Computed values

Formula, Symmetry, System, Theory, Remark, Result
L10 GaTi, -, -, HSE06, not checked against measurements, "specific Sharvin conductance, (001) plane 0.583 ×10¹⁵ S/m²; specific Sharvin conductance, (100) plane 0.731 ×10¹⁵ S/m²; specific Sharvin conductance, (110) plane 0.809 ×10¹⁵ S/m²; specific Sharvin conductance, (101) plane 0.719 ×10¹⁵ S/m²; specific Sharvin conductance, (111) plane 0.798 ×10¹⁵ S/m²; ⟨G/A⟩ in the ballistic limit, averaged over all plane normals 0.739 ×10¹⁵ S/m²"
AlY2, "Pnma, orthorhombic", "structure optimized with r2SCAN, axes chosen so that c > a > b", PBEsol, -, "specific Sharvin conductance, (001) plane 0.334 ×10¹⁵ S/m²; specific Sharvin conductance, (100) plane 0.314 ×10¹⁵ S/m²; specific Sharvin conductance, (010) plane 0.260 ×10¹⁵ S/m²; specific Sharvin conductance, (110) plane 0.286 ×10¹⁵ S/m²; specific Sharvin conductance, (101) plane 0.304 ×10¹⁵ S/m²; specific Sharvin conductance, (011) plane 0.290 ×10¹⁵ S/m²"
LuPdAl, P-62m, -, RPBE, not checked against measurements; the lattice has imaginary phonons at 295 K in one or more functionals, "specific Sharvin conductance, (0001) plane 0.724 ×10¹⁵ S/m²; specific Sharvin conductance, (10-10) plane 0.409 ×10¹⁵ S/m²; specific Sharvin conductance, (11-20) plane 0.414 ×10¹⁵ S/m²; specific Sharvin conductance, (10-11) plane 0.708 ×10¹⁵ S/m²; ⟨G/A⟩ in the ballistic limit, averaged over all plane normals 0.576 ×10¹⁵ S/m²"
BiAuLi2, "F-43m, cubic", DFT-r2SCAN optimised crystal structure, r2SCAN, the lattice has imaginary phonons at 295 K in one or more functionals, "specific Sharvin conductance, (001) plane 0.202 ×10¹⁵ S/m²; specific Sharvin conductance, (110) plane 0.188 ×10¹⁵ S/m²; specific Sharvin conductance, (111) plane 0.186 ×10¹⁵ S/m²"
bcc K, -, DFT-r2SCAN optimised crystal structure, HSE06, -, "specific Sharvin conductance, (001) plane 0.328 ×10¹⁵ S/m²; specific Sharvin conductance, (110) plane 0.327 ×10¹⁵ S/m²; specific Sharvin conductance, (111) plane 0.327 ×10¹⁵ S/m²"
NiTa2S5, "Cmcm, orthorhombic", "relaxed using the r2SCAN functional, a the shortest axis and c the longest", PBEsol, "without dispersion, so weakly bound layers or chains may lie too far apart; it has a gap, or nearly one, in some functional, so may be no metal", "specific Sharvin conductance, (111) plane 0.0847 ×10¹⁵ S/m²"
Tl3Ca7N2, "Cmmm, orthorhombic", "r2SCAN-relaxed structure, c < a < b", r2SCAN with spin–orbit coupling, -, "specific Sharvin conductance, (001) plane 0.377 ×10¹⁵ S/m²; specific Sharvin conductance, (100) plane 0.244 ×10¹⁵ S/m²; specific Sharvin conductance, (010) plane 0.109 ×10¹⁵ S/m²; specific Sharvin conductance, (110) plane 0.241 ×10¹⁵ S/m²; specific Sharvin conductance, (101) plane 0.338 ×10¹⁵ S/m²; specific Sharvin conductance, (011) plane 0.371 ×10¹⁵ S/m²"
Pd3B, "Pnma, orthorhombic", "r2SCAN-relaxed structure, c < a < b", r2SCAN, -, "specific Sharvin conductance, (111) plane 0.572 ×10¹⁵ S/m²"
L1₂-ordered AgPt3, -, -, r2SCAN with spin–orbit coupling, not checked against measurements, "specific Sharvin conductance, (001) plane 0.985 ×10¹⁵ S/m²; specific Sharvin conductance, (110) plane 0.986 ×10¹⁵ S/m²; specific Sharvin conductance, (111) plane 0.970 ×10¹⁵ S/m²; ⟨G/A⟩ in the ballistic limit, averaged over all plane normals 0.991 ×10¹⁵ S/m²"
Ni2LuGe2, "I4/mmm, tetragonal", DFT-r2SCAN optimised crystal structure, r2SCAN with spin–orbit coupling, -, "specific Sharvin conductance, (001) plane 0.764 ×10¹⁵ S/m²; specific Sharvin conductance, (100) plane 0.639 ×10¹⁵ S/m²; specific Sharvin conductance, (110) plane 0.620 ×10¹⁵ S/m²; specific Sharvin conductance, (101) plane 0.681 ×10¹⁵ S/m²; specific Sharvin conductance, (111) plane 0.643 ×10¹⁵ S/m²"
Ag2Lu, "I4/mmm, tetragonal", DFT-r2SCAN optimised crystal structure, r2SCAN with spin–orbit coupling, -, "specific Sharvin conductance, (001) plane 0.435 ×10¹⁵ S/m²; specific Sharvin conductance, (100) plane 0.447 ×10¹⁵ S/m²; specific Sharvin conductance, (110) plane 0.486 ×10¹⁵ S/m²; specific Sharvin conductance, (101) plane 0.460 ×10¹⁵ S/m²; specific Sharvin conductance, (111) plane 0.478 ×10¹⁵ S/m²"
YTe3, "Cmcm, orthorhombic", "structure optimized with r2SCAN, axes chosen so that b > c > a", PBEsol, "without dispersion, so weakly bound layers or chains may lie too far apart", "specific Sharvin conductance, (001) plane 0.493 ×10¹⁵ S/m²; specific Sharvin conductance, (100) plane 0.493 ×10¹⁵ S/m²; specific Sharvin conductance, (010) plane 0.0218 ×10¹⁵ S/m²; specific Sharvin conductance, (110) plane 0.486 ×10¹⁵ S/m²; specific Sharvin conductance, (101) plane 0.415 ×10¹⁵ S/m²; specific Sharvin conductance, (011) plane 0.487 ×10¹⁵ S/m²"
C54-TiSi2, -, "a shortest, b intermediate, c longest", r2SCAN with spin–orbit coupling, not checked against measurements, "specific Sharvin conductance, (111) plane 0.640 ×10¹⁵ S/m²; ⟨G/A⟩ in the ballistic limit, averaged over all plane normals 0.618 ×10¹⁵ S/m²"
C15 Ir2Y, "Fd-3m, cubic", DFT-r2SCAN optimised crystal structure, HSE06, -, "specific Sharvin conductance, (001) plane 0.314 ×10¹⁵ S/m²; specific Sharvin conductance, (110) plane 0.299 ×10¹⁵ S/m²; specific Sharvin conductance, (111) plane 0.300 ×10¹⁵ S/m²"
Ga4YLi, "P-6m2, hexagonal", DFT-r2SCAN optimised crystal structure, r2SCAN, -, "specific Sharvin conductance, (0001) plane 0.0696 ×10¹⁵ S/m²; specific Sharvin conductance, (10-10) plane 0.0826 ×10¹⁵ S/m²; specific Sharvin conductance, (11-20) plane 0.0831 ×10¹⁵ S/m²; specific Sharvin conductance, (10-11) plane 0.0819 ×10¹⁵ S/m²"
Co2YB2, "I4/mmm, tetragonal", -, HSE06, not checked against measurements, "specific Sharvin conductance, (001) plane 0.631 ×10¹⁵ S/m²; specific Sharvin conductance, (100) plane 0.399 ×10¹⁵ S/m²; specific Sharvin conductance, (110) plane 0.456 ×10¹⁵ S/m²; specific Sharvin conductance, (101) plane 0.451 ×10¹⁵ S/m²; specific Sharvin conductance, (111) plane 0.463 ×10¹⁵ S/m²; ⟨G/A⟩ in the ballistic limit, averaged over all plane normals 0.494 ×10¹⁵ S/m²"
Td-IrTaTe4, -, "relaxed using the r2SCAN functional, a the shortest axis and c the longest", r2SCAN with spin–orbit coupling, "without dispersion, so weakly bound layers or chains may lie too far apart; its Fermi surface is small, so slight doping could change this greatly", "specific Sharvin conductance, (001) plane 0.0105 ×10¹⁵ S/m²; specific Sharvin conductance, (100) plane 0.0452 ×10¹⁵ S/m²; specific Sharvin conductance, (010) plane 0.00612 ×10¹⁵ S/m²; specific Sharvin conductance, (110) plane 0.0433 ×10¹⁵ S/m²; specific Sharvin conductance, (101) plane 0.0438 ×10¹⁵ S/m²; specific Sharvin conductance, (011) plane 0.00865 ×10¹⁵ S/m²"
Sc3Rh5B2, P4/mbm, r2SCAN structure, LAK, -, "specific Sharvin conductance, (001) plane 0.549 ×10¹⁵ S/m²; specific Sharvin conductance, (100) plane 0.275 ×10¹⁵ S/m²; specific Sharvin conductance, (110) plane 0.248 ×10¹⁵ S/m²; specific Sharvin conductance, (101) plane 0.538 ×10¹⁵ S/m²; specific Sharvin conductance, (111) plane 0.528 ×10¹⁵ S/m²"
In2Au2Sr, "Pnma, orthorhombic", "structure optimized with r2SCAN, axes chosen so that c > a > b", r2SCAN with spin–orbit coupling, -, "specific Sharvin conductance, (111) plane 0.396 ×10¹⁵ S/m²"
LaPd2Ga3, P6/mmm, r2SCAN structure, HSE06, -, "specific Sharvin conductance, (0001) plane 0.430 ×10¹⁵ S/m²; specific Sharvin conductance, (10-10) plane 0.620 ×10¹⁵ S/m²; specific Sharvin conductance, (11-20) plane 0.637 ×10¹⁵ S/m²; specific Sharvin conductance, (10-11) plane 0.588 ×10¹⁵ S/m²"
Re3Ge7, "Cmcm, orthorhombic", "relaxed using the r2SCAN functional, a the shortest axis and c the longest", HSE06, -, "specific Sharvin conductance, (001) plane 0.0450 ×10¹⁵ S/m²; specific Sharvin conductance, (100) plane 0.156 ×10¹⁵ S/m²; specific Sharvin conductance, (010) plane 0.0512 ×10¹⁵ S/m²; specific Sharvin conductance, (110) plane 0.147 ×10¹⁵ S/m²; specific Sharvin conductance, (101) plane 0.155 ×10¹⁵ S/m²; specific Sharvin conductance, (011) plane 0.0502 ×10¹⁵ S/m²"
Ru2BaGe2, "Fddd, orthorhombic", "relaxed using the r2SCAN functional, a the shortest axis and c the longest", r2SCAN, -, "specific Sharvin conductance, (001) plane 0.0909 ×10¹⁵ S/m²; specific Sharvin conductance, (100) plane 0.142 ×10¹⁵ S/m²; specific Sharvin conductance, (010) plane 0.176 ×10¹⁵ S/m²; specific Sharvin conductance, (110) plane 0.146 ×10¹⁵ S/m²; specific Sharvin conductance, (101) plane 0.132 ×10¹⁵ S/m²; specific Sharvin conductance, (011) plane 0.147 ×10¹⁵ S/m²"
PtLa, "Cmcm, orthorhombic", -, RPBE, not checked against measurements, "specific Sharvin conductance, (001) plane 0.752 ×10¹⁵ S/m²; specific Sharvin conductance, (100) plane 0.590 ×10¹⁵ S/m²; specific Sharvin conductance, (010) plane 0.500 ×10¹⁵ S/m²; specific Sharvin conductance, (110) plane 0.599 ×10¹⁵ S/m²; specific Sharvin conductance, (101) plane 0.703 ×10¹⁵ S/m²; specific Sharvin conductance, (011) plane 0.718 ×10¹⁵ S/m²"
OsHfSi, "P-62m, hexagonal", -, RPBE, not checked against measurements; the lattice has imaginary phonons at 295 K in one or more functionals, "specific Sharvin conductance, (0001) plane 0.790 ×10¹⁵ S/m²; specific Sharvin conductance, (10-10) plane 0.258 ×10¹⁵ S/m²; specific Sharvin conductance, (11-20) plane 0.255 ×10¹⁵ S/m²; specific Sharvin conductance, (10-11) plane 0.691 ×10¹⁵ S/m²; ⟨G/A⟩ in the ballistic limit, averaged over all plane normals 0.498 ×10¹⁵ S/m²"